Calculated properties

| Formula | Symmetry | System | Functional | Remark | Surface energy [J/m²] |
|---|---|---|---|---|---|
| UIrSi₃(100) slab | I4mm | 4.1 Å thick film | MS0 | doubtful: it includes the strain energy of another functional's geometry | 1.43 |
| Sr4CaS5 | I4/mmm | (100) surface, 8.4 Å film | GGA-PBEsol | - | 0.87 |
| CoS₂Cl₂(001) slab | C2/m | 7.0 Å thick film | LDA+U | doubtful: it includes the strain energy of another functional's geometry | 0.55 |
| WNi₃(10-10) slab | P6₃/mmc | 8.7 Å thick film | HSE06 hybrid DFT | doubtful: it includes the strain energy of another functional's geometry | 2.07 |
| Be₂Ru(10-10) slab | P6₃/mmc | 3.7 Å thick film | PET-OMat-S (machine-learned potential) | - | 2.82 |
| RuPdAs(110) slab | F-43m | 8.1 Å thick film | r²SCAN+SOC | doubtful: it includes the strain energy of another functional's geometry | 1.47 |
| PtAgCu₅Al(11-20) slab | R3m | 6.2 Å thick film | HSE06 hybrid DFT | doubtful: it includes the strain energy of another functional's geometry | 1.26 |
| SnHgS₂(11-20) slab | P-3m1 | 10.9 Å thick film | HSE06 hybrid DFT | doubtful: it includes the strain energy of another functional's geometry | 0.32 |
| KNaPdS₂(010) slab | Cmc2₁ | 16.5 Å thick film | r²SCAN+D3(BJ)+SOC | doubtful: it includes the strain energy of another functional's geometry | 0.73 |
| Pb2SeTe | R3m | (11-20) surface, 8.7 Å film | r2SCAN meta-GGA | - | 0.29 |
| NbNi8 | I4/mmm | (100) surface, 3.7 Å film | r2SCAN meta-GGA | doubtful | 2.51 |
| Mn₂FeB₂(101) slab | P4/mbm | 6.4 Å thick film | r2SCAN meta-GGA | doubtful | 3.02 |
| BaMgAu₂Al₂(11-20) slab | P-3m1 | 4.5 Å thick film | HSE06 hybrid DFT | doubtful: it includes the strain energy of another functional's geometry | 0.85 |
| KCNSe | P21/c | (010) surface, 11.2 Å film | PET-MAD-S 1.6 (machine-learned potential) | - | 0.15 |
| Ir₂In₃(0001) slab | P-3m1 | 11.0 Å thick film | DFT-LDA | - | 1.33 |
| In2TiF6 | C2/m | (010) surface, 3.8 Å film | r2SCAN meta-GGA | - | 0.20 |
| Zn2Al3 | P-3m1 | (0001) surface, 11.5 Å film | DFT-LDA | doubtful: it includes the strain energy of another functional's geometry | 0.78 |
| PdNi₄S₈(001) slab | F-43m | 14.2 Å thick film | HSE06 hybrid DFT | doubtful: it includes the strain energy of another functional's geometry | 0.43 |
| CoPtGe₄(11-20) slab | R-3m | 8.1 Å thick film | HSE06 hybrid DFT | doubtful: it includes the strain energy of another functional's geometry | 1.13 |
| HfNb₅C₄(100) slab | C2/m | 19.9 Å thick film | r²SCAN+SOC | - | 2.26 |
| Ga₂BP₃(010) slab | Cm | 10.9 Å thick film | HISS | doubtful: it includes the strain energy of another functional's geometry | 0.99 |
| Hf₂Co₃Ge(10-10) slab | P6₃/mmc | 12.9 Å thick film | r2SCAN meta-GGA | - | 2.64 |
| WMoPd₄(110) slab | P4/mmm | 7.7 Å thick film | r²SCAN+SOC | - | 2.23 |
| SrNi₄In₂(101) slab | I4/mcm | 8.3 Å thick film | GGA-PBEsol | - | 1.25 |
| Ti₂NbSi₆(001) slab | C222 | 19.7 Å thick film | r2SCAN meta-GGA | - | 2.06 |
| RhCu3 | I4/mmm | (100) surface, 3.7 Å film | PET-OMat-S (machine-learned potential) | - | 1.72 |
| Ag₂Cu₅(11-20) slab | R-3m | 5.3 Å thick film | DFT-LDA | doubtful: it includes the strain energy of another functional's geometry | 1.58 |
| Cr₂AgS₄(001) slab | C2/m | 5.3 Å thick film | DFT-LDA | doubtful: it includes the strain energy of another functional's geometry | 0.79 |
| Na₃CrO₄(100) slab | I-42m | 5.0 Å thick film | HSE06 hybrid DFT | doubtful: it includes the strain energy of another functional's geometry | 0.64 |
| K2GeF6 | Fm-3m | (110) surface, 11.6 Å film | r²SCAN+D3(BJ) | - | 0.29 |
| BaNiAuP(101) slab | P4/nmm | 11.0 Å thick film | PET-MAD-S 1.6 (machine-learned potential) | - | 0.71 |
| Cs₂CdGeTe₄(100) slab | I-42m | 9.0 Å thick film | WC | doubtful: it includes the strain energy of another functional's geometry | 0.19 |